Simulation summary

With HSE06, we obtain for Ta4Ir5P5 in I-4 (pressurized to 4 GPa) a calculated lowest direct bandgap of 1.810 eV and a direction-averaged hole mass mh (harmonic mean) of 2.087 m₀.
With TASK, we obtain for Ge3Sn3Si2 in Cm a calculated lowest direct bandgap of 0.895 eV.
With RS-DDH, we obtain for C6H22Br4N2Sn in P-1 (pressurized to 3 GPa) a calculated lowest direct bandgap of 6.527 eV.
Calculations on InAl3Sb3As in P3m1 (+1% biaxial strain in the (11-20) plane) with CAM-B3LYP yield a calculated lowest direct bandgap of 2.772 eV, a total energy per atom referenced to zero strain of 1.534 meV atom⁻¹ and a direction-averaged in-plane stress σip (positive for tension) of 1.244 GPa.
With HSE06, we obtain for Cd4SnSiO8 in P3m1 a calculated lowest direct bandgap of 2.332 eV.
With DD-r2SCANH, we obtain for SrSnTi2O6 in R3 a calculated lowest direct bandgap of 3.755 eV.
Calculations on LaCuF4 in P4/mmm with DD-r2SCANH yield a calculated lowest direct bandgap of 4.946 eV.
Calculations on C3H3IN2O3 in P21/m with RS-DDH yield a calculated lowest direct bandgap of 5.462 eV.